Simulation summary

| Crystal | Space group | Case | Functional | Highest spin magnetic moment among all atomic sites [Bohr magnetons] |
|---|---|---|---|---|
| Ba2ScTiO6 | Fm-3m | - | HSE12 | 0.263 |
| SrNi2ZnF8 | Cmmm | (100) surface, 10.2 Å film | HSE06 | 1.805 |
| GaCrB<sub>2</sub>O<sub>6</sub> | R-3 | - | LAK | 2.876 |
| rutile vanadium(IV) oxide | - | - | HSE06 | 1.021 |
| vanadium(IV) telluride | R3m | two-dimensional (2D) nanosheet, 1-layer slab | rev-vdW-DF2 | 0.987 |
| HgMnTe<sub>2</sub>(11-20) surface | R-3m | d<sub>slab</sub> = 3.8 Å | HSE06 | 4.590 |
| BeK<sub>2</sub>Rb<sub>2</sub>As<sub>2</sub> | - | slab model of the (11-20) surface, ~8 Å thick, indexed on the ordered crystal's axes, outermost Be replaced by Fe | HSE06 | 3.422 |
| LaTaGe | - | (100) film, about 8 Å thick (on the ordered crystal's own axes), with Ce for the outermost La | HISS | 1.087 |